Calculated properties

* tetragonal intermetallic Hf2IrAl8 (P4/mmm): LDA density of states N(E) averaged over approximately EF ± 0.4 eV 0.373 states/eV per atom
* trigonal ordered InTe0.5Se0.5 (P-3m1), atomically thin sheet, layer number N = 1: rMS-RPBEl (remark: doubtful) conduction band minimum below the vacuum level 3.90 eV
* Ti3VC3 (Cmcm), Hf substituting for Ti (site 2 of 2), 1 in 12: r2SCAN+SOC density of states N(E) averaged over approximately EF ± 0.4 eV 0.413 states/eV per atom
* rhombohedral Zn7SeTe6 (R3m), V_Te (q = 0) center (site 5 of 6), 42-atom cell, μi = μi(pure element): PET-OMat-S+D3(BJ) (machine-learned potential) E_form 3.10 eV